Computed values

At the GGA-PBEsol level, Al$_{2}$BaO$_{9}$Sr$_{2}$Zr [P-3m1] (biaxial ε$_{∥}$ = +0.5%, (0001) plane) (remark: without LO-TO splitting) shows a highest-frequency Γ mode without LO–TO splitting of 760 cm^-1.

According to HSE, Au$_{3}$KNa$_{2}$Sb$_{2}$ [R-3m] has a calculated energy gap of 0.53 eV.

According to r²SCAN, Ag$_{4}$I$_{5}$Na [I4/mmm] has an effective mass of electrons of 0.47 m_e.

According to r²SCAN, Cd$_{2}$Hg$_{2}$S$_{5}$Zn [I-4m2] has a lowest ω$_{opt}$(Γ) (< 0 if imaginary) of 24.34 cm^-1.

According to HSE03, BCNa [P-6m2] has a calculated minimum direct band gap of 1.672 eV.

At the LDA level, AgF$_{4}$La [P4/mmm] shows an effective mass of electrons of 0.53 m_e.

According to GGA-PBEsol, AlGaS$_{2}$Se [Cm] has an effective mass of electrons of 0.22 m_e.

According to PET-OMAD-S (machine-learned potential), W2B [I4/mcm] (remark: without LO-TO splitting) has a highest-frequency Γ mode without LO–TO splitting of 559 cm^-1.